Computed values

| formula | system | method | remark | result |
|---|---|---|---|---|
| reaction (Cp)* → cyclo[CCHCHCHCH]* + H* on Ir(111) precovered with 3.9 N per nm² | 1.03 nm² cell | harmonic transition-state theory on r2SCAN+rVV10//rev-vdW-DF2 | the same calculation in rev-vdW-DF2 missed its lab check on clean surfaces' barriers | log10 k_f(200 °C) in s⁻¹ 2.5; log10 k_f(300 °C) in s⁻¹ 4.6; log10 k_f(400 °C) in s⁻¹ 6.0; base-10 logarithm of the per-site reverse rate constant in s⁻¹ at 300 °C and unit coverages 7.9 |
| reaction Rh(acac)(cod)* → Rh(acac)* + cod* on Rh(111) precovered with 11.4 Al per nm² | 1.57 nm² cell, acac: acetylacetonate, cod: 1,5-cyclooctadiene | harmonic transition-state theory on RPBE//rev-vdW-DF2 | a bond is so stretched that an adsorbate may be little more than its pieces; the layer has a lower arrangement that the search missed; the barrier may be far too high, as the path may not begin at the reactant's lowest pose; the saddle has no imaginary mode on a rigid slab; the surface itself rearranges; the search may have missed a lower arrangement of the layer; may be too fast, as any rise to the separated fragments isn't counted | log10 k_f(200 °C) in s⁻¹ 6.4; log10 k_f(300 °C) in s⁻¹ 7.8; log10 k_f(400 °C) in s⁻¹ 8.8 |
| *CH3CH(CH3)OH → *CH3CH(CH3)O + *H on Mo(110) predosed with oxygen to 10.7 atoms nm⁻² | 1.12 nm² cell | harmonic transition-state theory on optB88-vdW//rev-vdW-DF2 | the same calculation in rev-vdW-DF2 missed its lab check on clean surfaces' barriers; the layer has a lower arrangement that the search missed; may be too fast, as any rise to the separated fragments isn't counted | log10 k_f(200 °C) in s⁻¹ 6.6; log10 k_f(300 °C) in s⁻¹ 7.7; log10 k_f(400 °C) in s⁻¹ 8.5 |
| elementary step O2* → 2O* on Ru(0001) in the presence of 9.8 CO* per nm² | 1.02 nm² cell | harmonic transition-state theory on RPBE//rev-vdW-DF2 | - | log10 k_f(200 °C) in s⁻¹ 11.7; log10 k_f(300 °C) in s⁻¹ 12.0; log10 k_f(400 °C) in s⁻¹ 12.1; base-10 logarithm of the per-site reverse rate constant in s⁻¹ at 300 °C and unit coverages -15.4 |